According to dielectric-dependent range-separated hybrid r²SCAN, free-standing 2H-WSe2 monolayer containing Mn_W beside V_Se has a q at EF = E_VBM + Eg/2 of 0.00 e, a highest stable charge state of 1 e and a q_min (stable charge states) of -1 e.
According to rev-vdW-DF2, C_i (intralayer) in free-standing monolayer 2H-MoTe2 has a q at EF = E_VBM + Eg/2 of 0.00 e.
At the r²SCAN+rVV10 level, Bi-for-N substitution in a suspended h-BN monolayer shows a q at EF = E_VBM + Eg/2 of 0.00 e.
According to rev-vdW-DF2, Re on Mo's site beside O on S's site in free-standing monolayer 2H-MoS2 has a q at EF = E_VBM + Eg/2 of 1 e.
According to r²SCAN+rVV10, Pt_Se in free-standing monolayer 2H-MoSe2 has a q at EF = E_VBM + Eg/2 of 0.00 e.
At the dielectric-dependent range-separated hybrid r²SCAN level, Ni_S in free-standing monolayer 2H-WS2 shows a q at EF = E_VBM + Eg/2 of 0.00 e, a highest stable charge state of 1 e and a q_min (stable charge states) of -1 e.
At the HSE06 level, Ga-site vacancy in a freestanding two-dimensional GaSe monolayer shows a q at EF = E_VBM + Eg/2 of -1 e, a highest stable charge state of 1 e and a q_min (stable charge states) of -1 e.
According to dielectric-dependent range-separated hybrid r²SCAN, adjacent S vacancies on opposite sides of the layer in free-standing monolayer 1T-PtS2 has a q at EF = E_VBM + Eg/2 of 0.00 e, a highest stable charge state of 1 e and a q_min (stable charge states) of -1 e.